First-principles data

Calculations on the etch step (*Si)2(*SiH)SiF + H2O2(g) → (*Si)(*SiH)SiF(OH) + *Si(OH) (H2O2 breaking the Si-Si back bond) on Si(100)(2×1)-H, one H atop each dimer atom (periodic surface cell, 1.18 nm² in area) with ωB97M-V//r2SCAN+rVV10 (remark: not checked against measurements) yield an initial-state adsorption energy E_ads (negative values indicate binding) of -0.41 eV and a reaction energy ΔEr from the isolated reactants to the product of -4.74 eV.

With r2SCAN+rVV10, we obtain for the etch step (*O)SiF3 + H2S(g) → *OH + SiF3(SH)(g) (H2S breaking the last Si-O back bond; once the site has reacted with 2 HF) on OH-functionalized amorphous SiO2 at 4.1 OH/nm² (at the Si atom initially coordinated to three F at 1.56, 1.57 and 1.57 Å and one O at 1.60 Å, breaking the 1.60 Å bond, 1.45 nm² supercell) (remark: not checked against measurements; one patch of a glass that a learned potential made; one site of one small amorphous model; the surface is metastable, as it has a lower form) a binding energy of the reactant to the surface (negative if bound) of -0.42 eV, a net energy change from isolated reactants to isolated products of 0.94 eV, a ΔE on going from isolated reactants to isolated products at the preferred site among those tested of 0.73 eV and an energy of reaction from infinitely separated reactants to surface-bound products prior to desorption of 0.39 eV.

With r2SCAN+rVV10, we obtain for the reaction SiCl3CH3(g) → SiCl2CH3* + Cl* (dissociative adsorption) at two neighbouring top atoms (bare Si and bare Si) on otherwise H-covered 4H-SiC(0001) (slab model with a 0.98 nm² lateral cell) (remark: not checked against measurements; a structure isn't fully relaxed; its electronic state is in doubt) a binding energy before reaction (negative if bound) of -0.32 eV.

Calculations on the reaction Hf-N-H* + TaCl5 → Hf-N-TaCl4* + HCl (next cycle's ligand exchange; following N-H* + HfCl4 → N-HfCl3* + HCl and then N-HfCl3* + NH3 → N-HfCl2(NH2)* + HCl and then N-HfCl2(NH2)* + NH3 → N-HfCl(NH2)2* + HCl and then N-HfCl(NH2)2* + NH3 → N-Hf(NH2)3* + HCl; the grafted Hf is bonded to one N and two NH2 of the surface) on β-Si3N4(0001) surface with 6.0 NH2/nm² and 6.0 NH/nm² (slab model with a 1.50 nm² lateral cell) with HSE06-D3(BJ)//r2SCAN+rVV10 (remark: not checked against measurements; other bonds change too) yield a binding energy before reaction (negative if bound) of -2.82 eV.

With rev-vdW-DF2//r2SCAN+rVV10, we obtain for the etch step Br2(g) → Br (on 1 In and 1 Zn) + Br (on 1 O) (Br2 breaking its Br-Br bond) on bare a-InGaZnO4 (simulation box with 1.16 nm² in-plane area) (remark: not checked against measurements; one patch of a glass that a learned potential made) a binding energy of the reactant to the surface (negative if bound) of -1.32 eV and an energy of the product state with respect to the non-interacting reactants of -0.93 eV.

Calculations on the etch step (*GeH)(*Si)2SiH + HCl(g) → (*GeH)(*Si)SiHCl + *SiH (HCl breaking the Si-Si back bond) on (2×1)-reconstructed Si0.5Ge0.5(100) surface with each dimer atom terminated by one hydrogen atom (central Si, starting bonds to H/Si/Si/Ge = 1.49/2.35/2.36/2.46 Å, dissociation of the 2.36 Å bond, 1.22 nm² per cell) with r2SCAN+rVV10 (remark: not checked against measurements; one random arrangement of the alloy) yield a binding energy of the reactant to the surface (negative if bound) of -0.18 eV and an energy of the product state with respect to the non-interacting reactants of -0.33 eV.

Calculations on the reaction AsH2C(CH3)3(g) → AsHC(CH3)3* + H* (dissociative adsorption) at two bonded surface atoms (bare Ge and bare Ge) on otherwise H-terminated Ge(110) (slab model with a 1.36 nm² lateral cell) with HSE06-D3(BJ)//r2SCAN+rVV10 with a ωB97M-V cluster correction (remark: not checked against measurements) yield a binding energy before reaction (negative if bound) of -1.19 eV and an overall reaction energy, from the separated reactants to the product of -1.72 eV.

With RPBE//r2SCAN+rVV10, we obtain for the etch step SOCl2(g) → Cl (on 2 Hf) + SOCl (on 2 Hf and 1 O) (SOCl2 breaking its S-Cl bond) on bare monoclinic HfO2(001) (1.06 nm² cell) (remark: not checked against measurements; the surface is metastable, as it has a lower form) an initial-state adsorption energy E_ads (negative values indicate binding) of -0.05 eV and a reaction energy ΔEr from the isolated reactants to the product of -1.28 eV.